First-principles data

M06-SX run on HgScAu2Si2 (space group No. 187), ε_biax = +1.5% in the (0001) plane finished: calculated Eg = 0.00 eV